Computed values

Within r2SCAN+rVV10, Br5FTl2Zr in I4mm, no. 107 is found to have a computed minimum vertical band gap in the presence of SOC of 2.57 eV.
Within r2SCAN+rVV10, Cl2IRbSn in P2_1/m, no. 11 is found to have a computed minimum vertical band gap in the presence of SOC of 2.26 eV.
CuSc5Te8 in F-43m, no. 216 was studied in r2SCAN+rVV10, where its computed minimum vertical band gap in the presence of SOC equals 0.52 eV.
Within r²SCAN, PbGa2O4 in Ama2 is found to have a computed minimum vertical band gap in the presence of SOC of 3.84 eV.
Within r2SCAN+rVV10, Ge2Hg3K2Se8 in Aea2, no. 41 is found to have a computed minimum vertical band gap in the presence of SOC of 1.56 eV.
Within r2SCAN+rVV10, C10H12I2N2 in P-1, no. 2 is found to have a computed minimum vertical band gap in the presence of SOC of 2.42 eV.
Within r2SCAN+rVV10, I6In2NaSc in R3, no. 146 is found to have a computed minimum vertical band gap in the presence of SOC of 2.03 eV.
ZnAl2I8 in C2/m was studied in r2SCAN+rVV10, where its computed minimum vertical band gap in the presence of SOC equals 2.39 eV.
Within r2SCAN+rVV10, ordered AgI0.25Br0.75 in Pmn2_1, no. 31 is found to have a computed minimum vertical band gap in the presence of SOC of 1.44 eV.
Within r2SCAN+rVV10, platinum dioxide (PtO2) in R-3m, no. 166 is found to have a computed minimum vertical band gap in the presence of SOC of 2.23 eV.
F6KNaSn in P312, no. 149 was studied in r²SCAN, where its computed minimum vertical band gap in the presence of SOC equals 6.58 eV.
RbTl3Ce2S6 in C2/m was studied in r2SCAN+rVV10, where its computed minimum vertical band gap in the presence of SOC equals 0.46 eV.
Within r²SCAN, Hf3Lu4O12 in P-1, no. 2 is found to have a computed minimum vertical band gap in the presence of SOC of 4.77 eV.
bismuth tungstate (Bi2WO6) in P4_2/mnm, no. 136 was studied in r²SCAN, where its computed minimum vertical band gap in the presence of SOC equals 1.78 eV.
GeO6Te2 in P2_1/c, no. 14 was studied in r²SCAN, where its computed minimum vertical band gap in the presence of SOC equals 4.46 eV.
Br6CuHg2Li in P1, no. 1 was studied in r2SCAN+rVV10, where its computed minimum vertical band gap in the presence of SOC equals 1.27 eV.
Within r2SCAN+rVV10, RbNaPbSe2 in C2/m is found to have a computed minimum vertical band gap in the presence of SOC of 1.74 eV.
Within r²SCAN, F5SbZn in P2_1/c, no. 14 is found to have a computed minimum vertical band gap in the presence of SOC of 4.26 eV.
Within r2SCAN+rVV10, Au2PTl in I-42d, no. 122 is found to have a computed minimum vertical band gap in the presence of SOC of 0.56 eV.
Within r²SCAN, ordered Hg0.5Zn0.5S2C2N2 in I-4, no. 82 is found to have a computed minimum vertical band gap in the presence of SOC of 3.11 eV.
Within r2SCAN+rVV10, AgAuCl6Rb2 in I4/mmm, no. 139 is found to have a computed minimum vertical band gap in the presence of SOC of 0.48 eV.
Within r²SCAN, Au5Cs3O2Rb4 in Immm, no. 71 is found to have a computed minimum vertical band gap in the presence of SOC of 0.73 eV.
H2HfSe in R3m, no. 160 was studied in r²SCAN, where its computed minimum vertical band gap in the presence of SOC equals 0.89 eV.
Within r2SCAN+rVV10, CuLa2Te5Y in Cmc2_1, no. 36 is found to have a computed minimum vertical band gap in the presence of SOC of 0.23 eV.
Within r²SCAN, cubic double perovskite MgO6Sr2Te in Fm-3m, no. 225 is found to have a computed minimum vertical band gap in the presence of SOC of 3.44 eV.
Within r2SCAN+rVV10, AgLaSrTe3 in P2_1/m, no. 11 is found to have a computed minimum vertical band gap in the presence of SOC of 0.93 eV.
ordered ZrI0.5Br2.5 in Amm2, no. 38 was studied in r2SCAN+rVV10, where its computed minimum vertical band gap in the presence of SOC equals 0.40 eV.
Within r2SCAN+rVV10, AlCdI4 in P-1, no. 2 is found to have a computed minimum vertical band gap in the presence of SOC of 2.85 eV.
H5IO6 in P2_1/c, no. 14 was studied in r2SCAN+rVV10, where its computed minimum vertical band gap in the presence of SOC equals 3.43 eV.
K2In2Te3 in C2/m was studied in r2SCAN+rVV10, where its computed minimum vertical band gap in the presence of SOC equals 1.22 eV.
Within r2SCAN+rVV10, KPaS4Tl2 in P2/m, no. 10 is found to have a computed minimum vertical band gap in the presence of SOC of 1.11 eV.
IO6Sr3 in R-3, no. 148 was studied in r²SCAN, where its computed minimum vertical band gap in the presence of SOC equals 1.69 eV.